Task: estimate the r2SCAN molecular dynamics result for the recoil ejection of SiO from the surface of bare β-Si₃N₄(101̄0) after 2 N → 3 O substitution at 3.0 nm⁻² (outward-normal kick to the whole SiO group incl. shared ligands, 1 Si-N, 2 Si-O and 1 O-Si bonds to the surface, Si 1.04 Å below the highest atom, 1.32 nm² cell, 0 K, one trajectory, 20.83 eV recoil).
Answer: greatest force pulling the SiO back 14.41 eV/Å, rise of the SiO at the greatest force 0.71 Å, angle of its flight from the normal (as the SiO comes clear) 11 degrees, kinetic energy of its lateral motion (as the SiO comes clear) 0.02 eV, kinetic energy of its rotation and vibration (as the SiO comes clear) 1.07 eV and kinetic energy of the slab (as the SiO comes clear) 4.62 eV